First-principles data

1. NaBiPI in R3m: r2SCAN (remark: without LO-TO splitting) ω_max(Γ) 265 1/cm
2. Sc2InN3 in P4/mmm, +3% uniaxial strain along [001]: PBEsol (remark: without LO-TO splitting) ω_max(Γ) 578 1/cm
3. In2TeSe, sheet: PBEsol+D3(BJ) (remark: without LO-TO splitting) ω_max(Γ) 222 1/cm
4. NaLiTa2O6 in R3: PBEsol (remark: without LO-TO splitting) ω_max(Γ) 784 1/cm
5. VIrSi in F-43m: LDA (remark: without LO-TO splitting) ω_max(Γ) 325 1/cm
6. ordered AlP0.5Sb0.5 in R3m: PBEsol (remark: without LO-TO splitting) ω_max(Γ) 418 1/cm
7. Sc2PbSnO6 in R3: MACE-MPA-0 (machine-learned potential) (remark: without LO-TO splitting) ω_max(Γ) 615 1/cm
8. TaPtS4, sheet, +4.5% biaxial strain in its plane: r2SCAN (remark: without LO-TO splitting) ω_max(Γ) 326 1/cm